Calculations on a surface Hf atom (bonded to 6 O, and to N of the adsorbate; 1.8 Å below the adsorbate-free surface's top heavy atom; one of 2 alike) beside reacted Hf(NMe2)4 (split into C6H18HfN3 (on Hf and O) and C2H7N (with H from the slab, with no bond to the surface)) on hydroxylated monoclinic HfO2 (-111) facet with 2.3 terminal OH and 2.3 μ-OH groups per nm² (adsorbed at an areal density of 0.76/nm²) with r2SCAN+rVV10 (remark: other products may be lower) yield a d_min(Hf–O) of 2.09 Å, a maximum Hf–O bond length of 2.27 Å and a Hf–N(ads) bond length of 2.35 Å.

With r²SCAN, we obtain for N-segregated Mo(110)/Ti(0001) coincidence interface (one impurity atom per 1.05 nm², near-coincidence match of 15:14 surface cells, in-plane rotation 0.4°, misfit accommodated by straining the titanium 1.4% and -0.6%) (remark: not checked against measurements; an idealized interface, with no sites tried inside the Ti; the partner has distorted; the host has moments that may be an artifact) a free-surface segregation energy from an interstitial site in bulk Mo (negative if bound), solute on the Mo fracture surface of -2.51 eV.

Calculations on the reaction [C6H6N]* + HfCl4 → Cl* + [C6H6N]HfCl3 at a full inhibitor layer of aniline (bound by aniline + OH* → C6H6N* + H2O; 4.3 per nm²) on OH-terminated amorphous InGaZnO4 (6.9 OH nm⁻²) (supercell area 1.16 nm², p_gas = 10 Pa) with transition-state theory on optB88-vdW//r2SCAN+rVV10 (remark: not checked against measurements; one patch of a glass that a learned potential made; the slab has a lower form; with estimated vibrations) yield a kB T² d ln k/dT for the reaction from the adsorbed state at 250 °C of 1.14 eV, a decadic logarithm of the rate coefficient in s⁻¹ for reaction out of the adsorbed state at 250 °C of 0.5, a decadic logarithm of the reverse reaction rate constant, k in s⁻¹, at 250 °C of 10.9 and a log10 of the reaction probability at 250 °C of -10.6.

Calculations on H⁺ dissociation from aqueous [TaF(OH)5]⁻ to form [TaOF(OH)4]²⁻ with PBE0-D3(BJ)/SMD//B3LYP-D4 with 12 explicit outer waters (remark: the same calculation in ωB97M-V/SMD missed its lab check; the method's mean absolute error on like measurements is 2.2 log units) yield a −log₁₀ Ka (T = 25 °C) of 5.3.